{"compound": "TaAg2Ga3", "space_group": "P4mm", "method": "SOGGA11", "formation energy from the elements [eV per atom]": 0.05}